First-principles data

P on Si's site near the interface of SiO2 on Si0.75Ge0.25(001) strained to Si, layer: amorphous SiO₂, distance from interface 1: 1.1 Å, bonded atoms: 4 O | HISS (remark: one site in one model; a metastable level in HSE06; the same calculation in HSE06 missed its lab check) | 0/-1 CTL relative to the Si₀.₇₅Ge₀.₂₅ VBM: 0.36 eV